## amorphous WO3 with 4.1 OH per nm² (a model of tungsten's native oxide), carrying the product of O-H* + MoO2Cl2 → O-MoO2Cl* + HCl, reaction MoO2Cl* + H2 → MoHO2* + HCl, 1.46 nm² cell, gas at 10 Pa
transition-state theory on rev-vdW-DF2//r2SCAN+rVV10 results
remark: not checked against measurements; a lower path may exist; one patch of a glass that a learned potential made; the precursor's own reaction is doubtful
Arrhenius Ea of the reaction from the adsorbed state at 250 °C: 1.28 eV
log10 of the surface reaction rate constant relative to the adsorbed state, k in s⁻¹, T = 250 °C: -3.0
log10(k_−1/s⁻¹) for the reverse step at 250 °C: 9.5
log10 of the reactive sticking coefficient at 250 °C: -15.3

## AlN(0001) surface (3/4 ML NH2 + 1/4 ML NH3 atop Al) bearing N-MoF5* formed from N-H* and MoF6 with release of HF, reaction MoF5* + H2 → MoHF4* + HF, 1.00 nm² supercell, gas pressure 10 Pa
transition-state theory on ωB97M-V//r2SCAN+rVV10 results
remark: not checked against measurements; a lower path may exist; the polar slab has an unscreened field; the precursor's own reaction is doubtful; the reference surface relaxed to a lower form
Arrhenius Ea of the reaction from the adsorbed state at 250 °C: 1.53 eV
log10 of the surface reaction rate constant relative to the adsorbed state, k in s⁻¹, T = 250 °C: -5.1
log10 of the reactive sticking coefficient at 250 °C: -18.0